First-principles data

According to PBEsol, CrIr$_{5}$ in No. 123 has a minimum optical phonon frequency ω$_{min}$ at the Γ point (imaginary modes negative) of 83.71 1/cm.

According to EAM (force field), TiTaW$_{2}$ in No. 44 has a minimum optical phonon frequency ω$_{min}$ at the Γ point (imaginary modes negative) of 103.5 1/cm.

At the PBEsol level, Ta$_{4}$Pd in No. 69 shows a minimum optical phonon frequency ω$_{min}$ at the Γ point (imaginary modes negative) of 42.40 1/cm.

According to PET-MAD-S 1.6 (machine-learned potential), InSbSnS in R3m has a minimum optical phonon frequency ω$_{min}$ at the Γ point (imaginary modes negative) of 47.61 1/cm.

At the SevenNet-l3i5 (machine-learned potential) level, YFeB in No. 129 shows a minimum optical phonon frequency ω$_{min}$ at the Γ point (imaginary modes negative) of 106.3 1/cm.

According to PBEsol, TiRh$_{5}$Zn$_{2}$ in No. 139 has a minimum optical phonon frequency ω$_{min}$ at the Γ point (imaginary modes negative) of 133.5 1/cm.

According to rVV10, ZrSn2S6 in P-31m has a minimum optical phonon frequency ω$_{min}$ at the Γ point (imaginary modes negative) of -49.12 1/cm.

According to PBEsol, YFeF6 in C2/m has a minimum optical phonon frequency ω$_{min}$ at the Γ point (imaginary modes negative) of 46.98 1/cm.

According to PBEsol, CoPdAs$_{6}$ in No. 12 has a minimum optical phonon frequency ω$_{min}$ at the Γ point (imaginary modes negative) of 96.57 1/cm.

At the PET-OMat-S (machine-learned potential) level, MgAu2ZnAl in P3m1 shows a minimum optical phonon frequency ω$_{min}$ at the Γ point (imaginary modes negative) of 61.92 1/cm.

At the PBEsol level, Sn4PSe3 in I4/mmm shows a minimum optical phonon frequency ω$_{min}$ at the Γ point (imaginary modes negative) of 39.26 1/cm.

At the PBEsol level, Hf$_{2}$NiSi$_{2}$ in No. 127 shows a minimum optical phonon frequency ω$_{min}$ at the Γ point (imaginary modes negative) of 71.39 1/cm.

At the PET-OMat-S (machine-learned potential) level, Zr$_{2}$Zn$_{3}$ in No. 43 shows a minimum optical phonon frequency ω$_{min}$ at the Γ point (imaginary modes negative) of 83.39 1/cm.

According to PBEsol, ScRu$_{3}$Sn$_{2}$ in No. 164 has a minimum optical phonon frequency ω$_{min}$ at the Γ point (imaginary modes negative) of 85.79 1/cm.

At the LDA level, Li$_{2}$BrI in No. 122 shows a minimum optical phonon frequency ω$_{min}$ at the Γ point (imaginary modes negative) of 43.76 1/cm.

According to MACE-MPA-0 (machine-learned potential), Mg$_{3}$Zn$_{9}$Al$_{2}$ in No. 71 has a minimum optical phonon frequency ω$_{min}$ at the Γ point (imaginary modes negative) of 32.02 1/cm.

According to PBEsol, TaMoFe$_{4}$ in No. 164 (remark: doubtful) has a minimum optical phonon frequency ω$_{min}$ at the Γ point (imaginary modes negative) of 91.57 1/cm.

At the MACE-MPA-0 (machine-learned potential) level, MgCdZn$_{4}$O$_{6}$ in No. 12 shows a minimum optical phonon frequency ω$_{min}$ at the Γ point (imaginary modes negative) of 64.83 1/cm.

According to PBEsol, Rb$_{2}$LiCrBr$_{6}$ in No. 164 has a minimum optical phonon frequency ω$_{min}$ at the Γ point (imaginary modes negative) of 24.15 1/cm.

According to PBEsol, FrCdI3 in C2/m has a minimum optical phonon frequency ω$_{min}$ at the Γ point (imaginary modes negative) of 15.90 1/cm.

At the PBEsol level, AuCu2Sn4 in R-3m shows a minimum optical phonon frequency ω$_{min}$ at the Γ point (imaginary modes negative) of 53.25 1/cm.

According to SevenNet-l3i5 (machine-learned potential), IrNiSi$_{4}$ in No. 166 has a minimum optical phonon frequency ω$_{min}$ at the Γ point (imaginary modes negative) of 60.58 1/cm.

According to PET-MAD-S 1.6 (machine-learned potential), Bi3Sb2Te2 in C2/m has a minimum optical phonon frequency ω$_{min}$ at the Γ point (imaginary modes negative) of 26.17 1/cm.

According to PET-OMat-S (machine-learned potential), Au$_{2}$Ag$_{12}$In$_{5}$ in No. 12 has a minimum optical phonon frequency ω$_{min}$ at the Γ point (imaginary modes negative) of 23.74 1/cm.